Computed values

YZnIn [P63mc] | DFT-r2SCAN | plasma frequency: 2.36 eV | rms Fermi velocity: 6.08 ×10⁵ m/s | resistivity times mean free path: 55.5 ×10⁻¹⁶ Ω m² | lowest plasma frequency: 1.55 eV | highest plasma frequency: 2.67 eV | resistivity times mean free path along best axis: 44.0 ×10⁻¹⁶ Ω m²
Rh4AgZnGa2 [P4/mmm] | DFT-r2SCAN | electrons per atom (filled shells, Rh 4d): 8.5 | band centre from the Fermi level (filled shells, Rh 4d): -2.13 eV | electrons per atom (filled shells, Ag 4d): 9.7 | band centre from the Fermi level (filled shells, Ag 4d): -4.64 eV | electrons per atom (filled shells, Zn 3d): 10 | band centre from the Fermi level (filled shells, Zn 3d): -6.98 eV